r2SCAN+rVV10 run on Tl2ZrBr6 [No. 148] finished: atomic volume = 31.7 Å3/atom
r2SCAN run on Ta3W4Mo2(0001) slab [No. 164], 16.5-Å-thick slab finished: workfunction = 3.69 eV